Calculated properties

r2SCAN+rVV10 gives the tetragonal Gd2Os (001) surface (space group I4/mmm) a γ_surf of 0.80 J m-2.
r2SCAN+rVV10 gives the triclinic BiZrO4 (010) surface (space group P-1) a γ_surf of 0.99 J m-2.
r2SCAN gives the trigonal BaPtTeO6 (11-22) surface (space group P312) a γ_surf of 1.10 J m-2.
r2SCAN gives the tetragonal AgTaN2 (213) surface (space group I-42d) (remark: may be polar) a γ_surf of 1.87 J m-2.
r2SCAN gives the (100) facet of orthorhombic potassium thiocyanate (KSCN) (space group Pbcm) a γ_surf of 0.18 J m-2.
r2SCAN predicts that the (331) surface of CdZn3Se4 (space group P-43m) has a γ_surf of 0.53 J m-2.
r2SCAN+rVV10 gives the (201) surface of La3CuSn2 (space group Pnma) a γ_surf of 1.04 J m-2.
r2SCAN+rVV10 predicts that the (221) surface of CoPt3 (space group Pm-3m) has a γ_surf of 2.37 J m-2.